Calculated properties

am-InGaZnO4, In atom (bonded to 5 O; 2.59 Å from the defect) at an O vacancy holding two H (charge +2; as one H on metal and a hydroxyl; the missing O was bonded to 2 In and 1 Ga; nearest metals Ga at 1.8 Å, In at 2.1 Å, In at 3.0 Å, Ga at 3.7 Å and Ga at 3.7 Å); HSE06 on r²SCAN geometries (remark: such values missed their lab check, which had only other elements; a learned potential made the glass); nuclear quadrupole interaction constant C_Q(¹¹⁵In): 262 MHz
amorphous SiO2 with 4.1 OH per nm², bis(ethylcyclopentadienyl)ruthenium adsorbed on a full inhibitor layer of butyl(dimethylamino)dimethylsilane (bound by SiMe2(nBu)(NMe2) + H* → SiC6H15* + C2H7N; 2.1 per nm²), 1.45 nm² cell, gas at 10 Pa; transition-state theory on optB88-vdW//r²SCAN+rVV10 (remark: not checked against measurements; one patch of a glass that a learned potential made; the slab has a lower form; with estimated vibrations); lg θeq for molecular adsorption at 250 °C, with no reactions considered: -5.8